Computed values

Si₃₆F₈O₆₈ model of FSG (SiOF) containing 7 atom % F, reaction Si-F + HBr → Si-Br + HF of one molecule with one Si-F bond, for one reaction site picked to give a low-energy transition state, where F bonded to 1 Si is displaced from Si bonded to 1 F and 3 O, breaking a 1.59 Å bond by r2SCAN on r2SCAN+rVV10 geometries (remark: the same calculation in r2SCAN+rVV10 missed its lab check on reaction energies; the glass is a bond-switching model) → reaction energy ΔE (from the isolated molecule and bare glass, byproduct released as gas, negative if favorable) 0.77 eV
CuH* → Cu* + H* on Cu(111) by r2SCAN+rVV10//rev-vdW-DF2 (remark: this method puts whole depositions too far uphill) → energy change of the surface reaction, each species adsorbed on its own -0.21 eV
In₀.₅Ga₀.₅P(110) clean surface, reaction AsH3(g) → AsH2* + H* (dissociative adsorption; AsH2 goes to the Ga atom and H to the P atom) at two bonded surface atoms (bare Ga and bare P), slab model with a 1.36 nm² lateral cell by RPBE//r2SCAN+rVV10 (remark: not checked against measurements; one random arrangement of the alloy) → adsorption energy before reaction (negative if bound) -0.05 eV, energy change on going from the separated reactants to the product -0.36 eV
gas-phase dissociative ionization e⁻ + TMDSO → CH3SiH(O)CH3⁺ (rearranged) + SiHMe2 + 2 e⁻, parent molecule: 1,1,3,3-tetramethyldisiloxane by PBE0-D3(BJ)//ωB97X-D3(BJ) (remark: not checked against measurements) → 0 K thermochemical limit for the reaction 10.66 eV
A15 Mo₃Si by DFT-r2SCAN → a-axis lattice constant 4.8839 angstrom [lab value: a = 4.89 Å (cubic)]
clean Ag(111), ordered monolayer of the thiol C4H10S (R-SH → RS* + ½ H2, R = butyl), grafting density 4.63 molecules/nm², 1 per simulation cell by r2SCAN+rVV10 on rev-vdW-DF2 geometries (remark: not checked against measurements) → work function of the bare surface 4.53 eV
unimolecular gas-phase decomposition of Ni(C₂H₄)(CO) to Ni(CO) + C₂H₄ by r2SCAN-D4//ωB97X-D3(BJ) (remark: not checked against measurements) → bond dissociation energy D_0 2.00 eV
amorphous Ga-Zn-O with Ga:Zn = 5:1, O atom (bonded to 3 Ga; 3.29 Å from the defect) at an O vacancy (charge 0; the missing O was bonded to 3 Ga; nearest metals Ga at 1.6 Å, Ga at 1.6 Å, Ga at 2.3 Å, Ga at 3.3 Å and Ga at 3.7 Å) by DFT-r2SCAN (remark: not checked against measurements; a learned potential made the glass; with the core hole its sign may differ) → O 1s binding energy shift without final-state effects, relative to the O average in the defect-free film 0.28 eV, initial-state ΔBE(O 1s) vs. the same atom without the defect -0.28 eV